Computed values

rhombohedral Zn2SeTe in R3m, #160, +2% axial strain in the [0001] direction | r2SCAN | volume 25.7 Å³ per atom